Computed values

With r2SCAN meta-GGA, we obtain for a Si vacancy near the interface of SiO2 on 4H-SiC(11-20) (0.7 Å into the 4H-SiC from interface 2, at a site bonded to 3 C + 1 O, Fermi level at the VBM of 4H-SiC, against Si) (remark: one site in one model; the defect moves or rebonds away from this site; includes a wider rearrangement of the stack; not converged with the cell's size; not checked against measurements) a formation energy for a defect charge of +2 of 1.26 eV.